Calculated properties

AlIr [Pm-3m], O at a vacancy of Ir near Ir on Al's site | DFT-PBEsol (remark: not checked against measurements; may not be converged with the cell's size) | formation energy relative to that of interstitial O next to a vacancy of Al: -0.74 eV